{"compound": "Ba₂Al(PO₄)₂(OH)", "space_group": "P2₁/m", "method": "DFT-r2SCAN", "D_calc [g/cc]": 4.58, "E_hull (compound itself excluded from the hull) [meV per atom]": -16, "energy of cohesion [eV atom⁻¹]": 5.71}
{"compound": "Sc₂Ti₂N₃ (scandium titanium nitride)", "space_group": "R-3m", "method": "DFT-r2SCAN", "shear elastic modulus [GPa]": 130, "elastic modulus [GPa]": 320}